DFT results

PET-OMat-S (machine-learned potential) run on TiCoGe [Pnma] (remark: without LO-TO splitting) finished: maximum zone-center phonon frequency (no LO-TO splitting) = 309 cm^-1